Calculated properties

[r2SCAN+rVV10] tetragonal (P42/nmc) Hf0.5Zr0.5O2 with Be on 3.12% of the cation sites and compensating vacancies on 1.56% of the O sites, clamped to the polar phase's (111) plane at -2% biaxial strain, in its own lowest orientation, one quasi-random Zr16Hf15BeO63 cell (remark: the tetragonal cell is distorted, and is tetragonal only on average): Bader charge of Be (average) = 1.77 e, Bader charge of Hf (average) = 2.73 e, Bader charge of Zr (average) = 2.69 e, Bader charge of O (average) = -1.36 e